{"compound": "MoO(PO4)", "space_group": "Cc, #9", "method": "r2SCAN+U", "net magnetic moment μ [μ_B/atom]": 0.0}
{"compound": "minyulite (KAl2(PO4)2F·4H2O)", "method": "r2SCAN+rVV10", "net magnetic moment μ [μ_B/atom]": 0.0}
{"compound": "ordered InTe0.5Se0.5", "space_group": "P-6m2, #187", "method": "r2SCAN+rVV10", "net magnetic moment μ [μ_B/atom]": 0.0}
{"compound": "ordered Ga0.75Al0.25P", "space_group": "I-42m, #121", "method": "HSE", "net magnetic moment μ [μ_B/atom]": 0.0}
{"compound": "Pd2B", "space_group": "Pnnm, #58", "method": "r²SCAN", "net magnetic moment μ [μ_B/atom]": 0.0}
{"compound": "SrZn2P2", "space_group": "P-3m1", "method": "LAK", "net magnetic moment μ [μ_B/atom]": 0.0}
{"compound": "Ga2Zr5N3", "space_group": "R-3m, #166", "method": "r²SCAN", "net magnetic moment μ [μ_B/atom]": 0.0}
{"compound": "ZrAl3-type Pd3In", "method": "r²SCAN", "net magnetic moment μ [μ_B/atom]": 0.0}
{"compound": "Ag2NiF4", "space_group": "Pbam, #55", "method": "r²SCAN", "net magnetic moment μ [μ_B/atom]": 0.0}
{"compound": "PrCuSn2", "space_group": "Cmcm, #63", "method": "r²SCAN", "remark": "4f moments left out", "net magnetic moment μ [μ_B/atom]": 0.0}
{"compound": "Na2Ti3Cl8", "space_group": "R3m", "method": "r2SCAN+rVV10", "remark": "the magnetic order is undecided", "net magnetic moment μ [μ_B/atom]": 0.2}
{"compound": "CsSe4", "space_group": "P21/c", "method": "r2SCAN+rVV10", "net magnetic moment μ [μ_B/atom]": 0.0}
{"compound": "BaCeAu4Ge4", "space_group": "P4mm", "method": "r²SCAN", "remark": "the magnetic order is undecided", "net magnetic moment μ [μ_B/atom]": 0.0}
{"compound": "MgInF5", "space_group": "C2/c, #15", "method": "r2SCAN+rVV10", "net magnetic moment μ [μ_B/atom]": 0.0}
{"compound": "Hf4CN3", "space_group": "R-3m, #166", "method": "GGA-PBEsol", "net magnetic moment μ [μ_B/atom]": 0.0}
{"compound": "SrCu3Sn4O12", "space_group": "Im-3", "method": "r2SCANh", "remark": "the magnetic order is undecided", "net magnetic moment μ [μ_B/atom]": 0.1}